Simulation summary

r2SCAN run on low-density a-InGaZnO4 (ρ = 4.75 g/cm³), Ga atom (bonded to 4 O; 3.55 Å from the defect) at interstitial H (charge -1; as H on metal; nearest metals In at 1.7 Å, Zn at 2.8 Å, Ga at 3.6 Å and Ga at 3.8 Å) (remark: not checked against measurements; a learned potential made the glass; usually not the lowest form at this charge; without the cell's charged background, about 0.2 eV higher per unit of positive charge; with the core hole its sign may differ) finished: initial-state Ga 1s binding-energy shift (relative to its element's mean in the defect-free film) = 0.28 eV, initial-state Ga 1s binding-energy shift (relative to the same atom without the defect) = 0.01 eV